We ran DFT (PBEsol) on rutile ZnF2 (space group P4_2/mnm) and found that its a-axis lattice constant is 4.711 Å, its lattice parameter c is 3.132 Å, its density ρ is 4.939 g/cm3 and its mean nearest-neighbour distance is 2.023 Å. In experiments on ZnF2 (P42/mnm), a = 4.72, c = 3.14 Å (rutile) and the density is 4.95 g/cm³ (rutile, 296 K, X-ray density).
When trigonal WMoSe2Te2 (space group P3m1) ((0001)-plane biaxial strain: +1.5%) is calculated with PBE+D3(BJ), the effective mass of electrons is 0.51 m_e.
We ran MACE-MPA-0 (machine-learned potential) on Fe5Mn (space group P-3m1) and found that its G_VRH is 65.33 GPa, its modulus of elasticity (Hill average) is 143.7 GPa, its elastic stiffness coefficient c11 is 196.6 GPa, its elastic stiffness coefficient c12 is 17.76 GPa, its elastic stiffness coefficient c13 is -26.57 GPa and its elastic stiffness coefficient c33 is 217.2 GPa.
We ran DFT (LDA) on rhombohedral MgCdAlGa3O8 (space group R3m) and found that its effective mass of electrons is 0.27 m_e.
When RuBi2FeO6 (space group R3) is calculated with PET-OMat-S (machine-learned potential), the G_VRH is 33.32 GPa, the modulus of elasticity (Hill average) is 90.31 GPa, the elastic stiffness coefficient c11 is 187.9 GPa, the elastic stiffness coefficient c12 is 127.6 GPa, the elastic stiffness coefficient c13 is 71.15 GPa and the elastic stiffness coefficient c33 is 103.7 GPa.
When ZrNb3Si2Ge2 (space group Pmm2) (+1.6% biaxial strain in the (001) plane, other dimensions held) is calculated with DFT (PBEsol), the density of electronic states g(E) within roughly 0.2 eV on either side of the Fermi level is 0.565 states/eV per atom and the average in-plane stress (tensile positive) is 6.625 GPa.
We ran HSEsol on rhombohedral Bi2Te3 (space group R-3m) and found that its theoretical band gap is 0.49 eV. Experiment gives Bi2Te3 (R-3m) a band gap of 0.15 eV (300 K).
When NdS (space group Fm-3m) (+1.2% uniaxial strain along [001]) is calculated with DFT (PBE), the density ρ is 5.993 g/cm3, the mean nearest-neighbour distance is 2.889 Å, the shortest center-to-vertex distance in the Nd coordination polyhedron is 2.889 Å, the largest Nd–ligand distance in the first coordination shell is 2.926 Å and the mean transverse strain ε_trans is -0.083 %. In the lab, unstrained NdS (cubic, Fm-3m) shows a density of 6.36 g/cm³.
We ran LAK on double perovskite Ba2NaReO6 (remark: doubtful: it includes the strain energy of another functional's geometry) and found that its E_form is -2.59 eV atom⁻¹.
We ran DFT (PBE) on hexagonal HfSiC2 (space group P6_3mc) and found that its hole effective mass m_h* harmonically averaged over directions is 1.415 m_e.
When tetragonal MgZn2Sn3O6 (space group P4mm) is calculated with rev-vdW-DF2, the density of electronic states g(E) within roughly 0.4 eV on either side of the Fermi level is 0.091 states/eV per atom.
When monoclinic YLuTa2O8 (space group P2) (-3% uniaxial deformation along [100]) is calculated with DFT (PBE), the largest O–ligand distance in the first coordination shell is 2.197 Å and the mean transverse strain ε_trans is 2.612 %.
When monoclinic Ce3ZrO8 (space group C2/m) is calculated with MACE-MPA-0+D3(BJ) (machine-learned potential), the volume is 12.8 Å³/atom.
We ran r²SCAN+rVV10 on PbGeO2Te (space group I4mm) (remark: doubtful: it relaxed to a cell whose proportions differ from the given one's by over 8%) and found that its density of electronic states g(E) within roughly 0.2 eV on either side of the Fermi level is 0.350 states/eV per atom.
When tetragonal CuInSe2 (space group P-4m2) ((001)-plane biaxial strain: +2%) is calculated with DFT (PBEsol), the strain energy is 3.473 meV atom⁻¹ and the average in-plane stress (tensile positive) is 1.188 GPa.
When tetragonal LaSc2S4I (space group P4/mmm) is calculated with hybrid DFT (HSE06), the theoretical band gap is 1.52 eV.